DFT results

Calculations on the band of the Si-H stretch of SiH bonded to Ge and two Si (one mode per cell) at the reacting site after the step GeH4(g) → GeH3* + H* (at the two atoms of one dimer (bare Si and bare Ge)) on H/Si(001)-(2×1) (fully covered apart from the reacting sites) (cell area 2.4 nm²) with rev-vdW-DF2 (remark: the product may have lower forms) yield a harmonic wavenumber of 2078 cm-1.
With rev-vdW-DF2, we obtain for the band of the scissor of NH2 bonded to Si (one mode per cell) at the reacting site before the step N-H* + SiMe3(NMe2) → N-SiMe3* + HNMe2 on α-cristobalite SiO₂(101) with a surface NH₂ density of 4.9 nm⁻² (cell area 1.6 nm²) (remark: such values missed their lab check in r2SCAN+rVV10; one of several forms of this termination) a harmonic wavenumber of 1519 cm-1.